First-principles data

Compound & System & Functional & Remark & Result \\
\hline
gaseous ScCl3(NCMe) & name: (acetonitrile)trichloroscandium & ωB97X-D3(BJ) & - & scandium–chlorine distance (centre to ligand) 2.292 Å; R_Sc–N 2.238 Å; angle between two Sc–Cl bonds 117 deg; Cl-Sc-N bond angle (min.) 100 deg; maximum bond angle θ(Cl-Sc-N) 101 deg \\
loss of OH from SbO$_{2}$(OH) to give SbO$_{2}$ in the gas phase & - & CCSD(T)//ωB97X-D3(BJ) & not checked against measurements & bond dissociation energy (BDE) at 0 K 3.03 eV \\
gaseous GeCl3(NHMe) & name: trichloro(methylamino)germane & ωB97X-D3(BJ) & - & maximum bond angle θ(Cl-Ge-N) 114 deg \\
gas-phase reaction AsMe2(NiPr2) → AsMe2 + NiPr2 & - & ωB97M(2)//PBE0-D3(BJ) & not checked against measurements & BDE at 298 K 239.9 kJ mol⁻¹ \\
non-crystalline In-Ga oxide of metal composition In:Ga = 1:2 & In atom (neighbours O at 2.07, 2.08, 2.12, 2.14 and 2.39 Å; nearest metal Ga at 3.14 Å; 5.3 Å from the defect) at an O vacancy (charge +1; the missing O was bonded to 1 In and 2 Ga; nearest metals Ga at 1.7 Å, In at 1.9 Å, Ga at 2.3 Å, In at 2.7 Å and Ga at 3.5 Å) & HSE06 on r²SCAN geometries & not checked against measurements; a learned potential made the glass; this method's Ga and In couplings were 30 to 70% too small in two measured radicals; the isotropic part lacks core polarization; this form is never the stable one in HSE06 & A$_{iso}$(¹¹⁵In) 65.4 MHz; smallest-magnitude eigenvalue of the In-115 hyperfine matrix 64.0 MHz; middle eigenvalue of the In-115 hyperfine matrix (ordered by magnitude) 64.3 MHz; ¹¹⁵In hyperfine coupling tensor principal component (largest in magnitude) 67.9 MHz \\
a shorted capacitor of tetragonal (P4mm) KNbO3 (001) between NbO2-ended SrNbO3(001) electrodes & 17 cation planes thick, ending in KO, cubic perovskite SrNbO3 strained to fit the film, abrupt single-domain model, polarity named as it started, planes counted from the interface that the polarization points away from & r²SCAN+rVV10 & not checked against measurements; the film lost most of its polarization as it relaxed & out-of-plane polar off-centering of cations relative to anions in cation plane 7 0.07 Å; out-of-plane polar off-centering of cations relative to anions in cation plane 8 0.08 Å; out-of-plane polar off-centering of cations relative to anions in cation plane 9 0.03 Å; out-of-plane polar off-centering of cations relative to anions in cation plane 10 0.00 Å; out-of-plane polar off-centering of cations relative to anions in cation plane 11 -0.03 Å; out-of-plane polar off-centering of cations relative to anions in cation plane 12 -0.08 Å \\
intermediate in the aqueous cleavage of the B-F bond of [B(OH)2F-F]⁻ by acid hydrolysis with H3O⁺ & 3 further explicit waters, etchant at 1 mol/L, dissociative path; at this point: with the bond broken and nothing in its place & B3LYP-D4/C-PCM & - & length of the B–F bond to the leaving group 4.676 Å \\
Mo(110) (clean surface) & reaction [C4H7O]* + Mo(NtBu)2(NMe2)2 → NMe2* + [C4H7O]Mo(NtBu)2(NMe2)* (Mo(NtBu)2(NMe2)2 = bis(tert-butylimido)bis(dimethylamido)molybdenum) at a full inhibitor layer of butanal (bound by butanal → C4H7O* + ½ H2; 5.9 per nm²), less one molecule per cell,, 1.54 nm² supercell, gas pressure 10 Pa & transition-state theory on r²SCAN+rVV10 & not checked against measurements; from a constrained structure, not a true saddle; with estimated vibrations & log10 of the attempt frequency for reaction from the adsorbed state in s⁻¹ at 250 °C 9.5; lg(k/s⁻¹) for the reaction starting from the adsorbed state, 250 °C -44.7 \\
gaseous GeBr2I2 & name: dibromodiiodogermane & CCSD(T)//ωB97X-D3(BJ) & not checked against measurements; probably a little low, as the bonds to iodine come out too short & electron affinity at the fixed neutral geometry 1.48 eV; anion vertical detachment energy 3.12 eV \\
amorphous oxide with a metal composition of In:Ga:Zn = 1:1:4 & Zn atom (bonded to 4 O; 3.52 Å from the defect) at interstitial H (charge -1; as a hydroxyl; nearest metals Zn at 2.4 Å, Zn at 2.6 Å, Zn at 2.6 Å, Ga at 2.7 Å and In at 2.7 Å) & HSE06 on r²SCAN geometries & such values missed their lab check; a learned potential made the glass; the structure isn't a minimum in HSE06; it may ionize in a larger cell; metals trap two of the electrons, and in HSE06 such forms are almost never as stable as charge +1 & ⁶⁷Zn C_Q 13.5 MHz \\
OH-terminated α-cristobalite SiO$_{2}$(101) bearing 4.9 single Si–OH groups per square nanometer & C atom (in C3H9NSi; bonded to 3 H and Si) of the adsorbed product of the step O-SiMe2(NMe2)* + H → O-SiMe(NMe2)* + CH4 (earlier: SiMe2(NMe2)2 binds at O-H and loses NMe2 as HNMe2), adsorbed at an areal density of 0.61/nm² & r²SCAN+rVV10 & the product may have lower forms & interatomic distance between bonded C and H atoms 1.09 Å; interatomic distance between bonded C and Si atoms 1.86 Å; height above the topmost non-hydrogen atom of the adsorbate-free surface 1.7 Å \\
Ir(111), with a quarter layer of O in fcc hollows (2×2) & intact adsorbed Ru(EtCp)2, coverage 0.98 per nm² & r²SCAN on r²SCAN+rVV10 geometries & partly dissociated, with a bond stretched by over 18% & electron work function (EWF) with adsorbate 3.70 eV \\